| Formula | Symmetry | System | Theory | Result |
|---|---|---|---|---|
| monoclinic SnSSe | C2/m | sheet, 1-layer | r²SCAN+D3(BJ)-ATM | hole mass (harmonic mean over directions) 0.414 m_e |
| monoclinic HfTeSe<sub>4</sub> | P2/m | sheet, 1-layer | rVV10 | hole mass (harmonic mean over directions) 0.272 m_e |
| HfTiS4 | C2/m | - | r²SCAN+D3(BJ) | hole mass (harmonic mean over directions) 0.647 m_e |
| rhombohedral FrCrSe<sub>2</sub> | R3m | - | PBEsol | hole mass (harmonic mean over directions) 1.366 m_e; shear modulus (Hill average) 27.48 GPa; Young's modulus (Hill average) 69.30 GPa; elastic constant C11 84.40 GPa; elastic constant C12 29.81 GPa; elastic constant C13 27.57 GPa |